Simulation summary

AlMe2Cl adsorbed on bare monoclinic ZrO2(-111), coverage 0.75 per nm², intact by r2SCAN+rVV10 → shortest bond from adsorbate C to surface Zr 2.85 angstrom, shortest bond from adsorbate Cl to surface Zr 2.72 angstrom, shortest bond from adsorbate Al to surface O 1.76 angstrom, largest adsorption-induced change in Al-Cl bond length 0.184 angstrom, largest adsorption-induced change in Al-C bond length 0.073 angstrom, largest adsorption-induced change in C-H bond length 0.010 angstrom
TMA precursor adsorbed on bare ZrN(100), not dissociated, surface concentration 0.73E14 cm-2 by r2SCAN+rVV10 → shortest bond from adsorbate C to surface Zr 2.65 angstrom, shortest bond from adsorbate Al to surface N 1.92 angstrom, largest adsorption-induced change in Al-C bond length 0.086 angstrom, largest adsorption-induced change in C-H bond length 0.013 angstrom